* alpha-gallium mononitride, Cd replacing Ga adjacent to P replacing N (Cd_{Ga}–P_{N}), lowest formation energy configuration for each q: DFT-HSE06 (remark: not checked against measurements) minimum principal component of the elastic dipole tensor for q = 0 (positive = expansive) 19.6 eV, intermediate eigenvalue of the elastic dipole tensor in charge state 0 (positive for lattice expansion) 29.0 eV, elastic dipole tensor, max. principal value (q = 0, > 0 for expansion) 30.0 eV
* wurtzite AlN (space group P63mc), Li on Al's site next to S on N's site, in its lowest form at each charge: DFT-r2SCAN (remark: not checked against measurements) minimum principal component of the elastic dipole tensor for q = 0 (positive = expansive) 12.4 eV, intermediate eigenvalue of the elastic dipole tensor in charge state 0 (positive for lattice expansion) 19.3 eV, elastic dipole tensor, max. principal value (q = 0, > 0 for expansion) 19.7 eV